DFT results

[r2SCAN ΔSCF] a-InGaZnO4 (cooling rate 270 K/ps), Ga atom (neighbours O at 1.81, 1.82, 1.82 and 1.92 Å; nearest metal Zn at 2.89 Å; 2.36 Å from the defect) at interstitial H (charge +1; as a hydroxyl; nearest metals Ga at 2.4 Å, Zn at 2.6 Å, Ga at 2.6 Å, In at 2.7 Å and In at 2.7 Å) (remark: not checked against measurements; a learned potential made the glass; without the cell's charged background, about 0.2 eV higher per unit of positive charge): Ga 2p core-level binding energy shift relative to the Ga average in the defect-free film = 0.23 eV